Computed values

Ag2Co2TeO6 (space group C2/m) / DFT (r2SCAN) / max. atomic spin moment m_s 2.669 μ_B